Task: estimate the RPBE result for tungsten cluster containing 4 atoms, supported on silver(111) (lowest form found, unreacted with the surface) (remark: the same calculation in r2SCAN+rVV10 missed its lab check).
Answer: average adatom–adatom binding energy per atom of the cluster, isolated-adatom reference (positive = attractive) 2.76 eV, ΔE per atom relative to bulk metal 3.04 eV, average binding energy per atom of the supported cluster, free-atom reference (positive = bound) 4.61 eV and reaction energy for dissociation into adsorbed fragments of 2 and 2 atoms 4.04 eV

Task: estimate the RPBE result for Ta at the (10-12)[1-210] symmetric tilt grain boundary in hcp Ru (one solute atom per 0.69 nm²) (remark: only its sign in r2SCAN was checked against measurements).
Answer: solute-induced change in the work of separation per solute atom in the Rice-Wang model, lowest-energy site on either fracture surface (negative = embrittling) 0.10 eV

Q: What does r2SCAN give for an O atom (bonded to 2 In and 1 Zn; 2.61 Å from the defect) at interstitial H (charge +1; as a hydroxyl; nearest metals Zn at 2.5 Å, Zn at 2.5 Å, Zn at 2.5 Å, Ga at 3.2 Å and Ga at 3.2 Å) in amorphous In-Ga-Zn oxide (In:Ga:Zn = 1:2:1) (remark: not checked against measurements; a learned potential made the glass; without the cell's charged background, about 0.2 eV higher per unit of positive charge; with the core hole its sign may differ)?
A: The O 1s BE shift (initial state only) vs. mean O BE of the defect-free film is 0.01 eV and the change in the atom's initial-state O 1s binding energy on introducing the defect is 0.06 eV.

Task: estimate the RPBE-D3//r²SCAN+rVV10 result for HNEt2 adsorbed on α-quartz SiO2(0001) with 9.7 geminal silanols per nm² (coverage 0.70 per nm², intact) (remark: the same calculation in r2SCAN+rVV10 missed its lab check; at best metastable, as a reacted form is lower in r2SCAN+rVV10).
Answer: binding energy to the surface (negative if bound) -0.72 eV

Q: What does PBE0-D3(BJ) give for the gas-phase reaction Ga(iPr)3 + HF → Ga(iPr)2F + C3H8?
A: The transition-state imaginary wavenumber (magnitude) is 694 cm^-1, the R$_{TS}$(F-H) for bond breaking is 1.094 Å, the R$_{TS}$(Ga-C) for bond breaking is 2.155 Å, the length of the incipient C-H bond at the first-order saddle point is 1.508 Å and the length of the incipient Ga-F bond at the first-order saddle point is 2.160 Å.

Task: estimate the G0W0 from r²SCAN + r²SCAN relaxation energies result for an interstitial P atom in 3C-silicon carbide (space group F-43m, cubic) (remark: a lower state may be missing; not converged with the cell's size; not checked against measurements).
Answer: double donor level (2+/+) above E$_v$ 1.28 eV and donor level (+/0) above E$_v$ 1.97 eV

Task: estimate the r²SCAN on r²SCAN+rVV10 geometries result for a surface Mo atom (bonded to 10 Mo, and to Cl of the adsorbate; 0.1 Å above the adsorbate-free surface's top heavy atom; one of 4 alike) beside intact adsorbed TaCl5 on bare Mo(110) (coverage 0.89 per nm²) (remark: at best metastable, as a reacted form is lower).
Answer: ground-state Bader charge of Mo 0.06 e, Q$_{Bader}$ of Mo (final state, incl. core-hole charge) -0.35 e and range of initial-state Mo 3d5/2 core-level shifts among like atoms (max − min) 0.16 eV

Q: What does r²SCAN+rVV10 give for wurtzite Al0.67Sc0.33N with La on 16.7% of the cation sites ((0001) film at -3% biaxial strain, one quasi-random Al24Sc16La8N48 cell)?
A: The effective coordination number of nitrogen is 3.4 and the mean bond distance of N to its bonded neighbours is 1.976 Å.

Q: What does ωB97M-V//ωB97X-D3(BJ) give for the gas-phase dissociation IrH(PF3) → IrH + PF3 (remark: not checked against measurements; unsure, as CCSD(T) disagrees; includes a large, rough spin-orbit shift)?
A: The bond strength (BDE, 0 K) is 2.03 eV.

Task: estimate the r2SCAN result for a Zn atom (neighbours O at 1.91, 1.96 and 2.07 Å; H at 1.59 Å; nearest metal Zn at 2.85 Å; 1.59 Å from the defect) at an O vacancy holding one H (charge -1; as H on metal; the missing O was bonded to 1 Ga and 2 Zn; nearest metals Zn at 1.6 Å, Ga at 1.7 Å, Zn at 2.1 Å, Zn at 2.8 Å and Zn at 3.7 Å) in amorphous InGaZnO4 of low density (5.24 g/cm³) (remark: not checked against measurements; a learned potential made the glass; it may ionize in a larger cell; metals trap two of the electrons, and in HSE06 such forms are almost never as stable as charge +1; without the cell's charged background, about 0.2 eV higher per unit of positive charge; with the core hole its sign may differ).
Answer: Zn 1s BE shift (initial state only) vs. mean Zn BE of the defect-free film 0.15 eV and change in the atom's initial-state Zn 1s binding energy on introducing the defect 0.24 eV

Task: estimate the HSE06+rVV10 on r²SCAN+rVV10 geometries result for one Cr atom on free-standing graphene with a six-atom hole (one ring) whose 6 rim atoms are replaced by N (remark: the same calculation in r2SCAN+rVV10 missed its lab check).
Answer: maximum binding energy over all sites, relative to the free atom (positive = bound) 4.28 eV and energy change from an adatom on the pristine sheet to the most stable site -4.03 eV

Task: estimate the harmonic transition-state theory on RPBE//rev-vdW-DF2 result for the reaction RhCl(PF3)2* → Rh(PF3)2* + Cl* on Rh(111) precovered with 2.5 Cl per nm² (1.57 nm² cell) (remark: it may split as it lands; may be too fast, as any rise to the separated fragments isn't counted).
Answer: log10(k$_1$/s⁻¹), forward step, T = 200 °C 12.3, log10(k$_1$/s⁻¹), forward step, T = 300 °C 12.4 and log10(k$_1$/s⁻¹), forward step, T = 400 °C 12.4

Task: estimate the RPBE//rev-vdW-DF2 result for the reaction H$_2$O* + I* → HI* + OH* on the Ir(111) surface (remark: not checked against measurements).
Answer: reaction energy relative to isolated adsorbed species, without coadsorbate interactions 2.00 eV

Q: What does HSE06 ΔSCF on r²SCAN geometries give for the O atom (of those within 4 Å) whose 1s level changes most at interstitial H (charge -1) in In-Ga-Zn oxide (amorphous, 2:1:3 metal atomic ratio) (remark: not checked against measurements; a learned potential made the glass; some sites aren't minima in HSE06; some sites include a lasting rearrangement of the glass; most sites probably have a lower form)?
A: The 1σ scatter in ΔE$_B$(O 1s) over 8 sites is 0.28 eV.

Q: What does scalar-relativistic ωB97M-V give for the Cl + Cr system (two neutral atoms in free space) (lowest electronic state found, relative to the separate atoms) (remark: not checked against measurements)?
A: The pair potential V(r) at r = 1.1 Å is 44.22 eV, the pair potential V(r) at r = 1.2 Å is 28.48 eV, the pair potential V(r) at r = 1.3 Å is 17.78 eV, the pair potential V(r) at r = 1.4 Å is 10.55 eV, the pair potential V(r) at r = 1.5 Å is 5.520 eV and the pair potential V(r) at r = 1.6 Å is 1.913 eV.

Task: estimate the r²SCAN+rVV10 result for the reaction Si-CH3 + HCl → Si-Cl + CH4 of one molecule with one Si-CH3 bond in methylated silica glass (SiCOH) with three Si atoms for every two methyl groups (simulation cell Si$_{27}$C$_{18}$O$_{45}$H$_{54}$) (at one 1.84 Å bond picked as typical, with the attacked Si bonded to 3 O and 1 C, and the leaving C to 3 H and 1 Si at angles of 107°, 112° and 113° to the bond, in the product) (remark: the glass is a bond-switching model).
Answer: QTAIM charge of the attacked Si center 3.20 e and partial charge (Bader) on the molecule's Cl -0.77 e